[HSE06] (010)-oriented AlCa₂Si surface (Amm2, orthorhombic), 11.1-Å-thick slab (remark: doubtful: the smearing may have much effect on the result): work function Φ = 3.35 eV
[r²SCAN] Al₂Co₂Ti, film, in (100) orientation,, ~11 Å thick (remark: doubtful): work function Φ = 3.82 eV